stannite Cu2CdSiTe4 / r2SCAN+rVV10 / computed band gap: 0.74 eV
K4Sc2S5 [P21/c] / HSE06 / computed band gap: 2.89 eV